Calculated properties

InAs(100)–V interface
functional: r2SCAN
areal energy density of the interface: -0.12 J/m2

Ni3In gate on ZrO2
functional: r²SCAN with HSE06 band edges
remark: a learned potential made the glass; doubtful
p-type SBH: 3.85 eV

MoIr on AlN(000-1)
functional: r²SCAN with HSE06 band edges
remark: this method failed its lab check
n-type SBH: 2.47 eV
p-type SBH: 3.14 eV

cubic BaSnO3(100) grown on cubic LaP(100)
functional: r²SCAN+rVV10 with HSE06 band edges
valence band step from LaP to BaSnO3: -3.00 eV
conduction band step from LaP to BaSnO3: -0.49 eV